{"formula": "Gd2GaAlO6", "sg": "C2/m", "xc": "PBEsol", "average Gd-site bond length (first coordination sphere) [Å]": 2.296}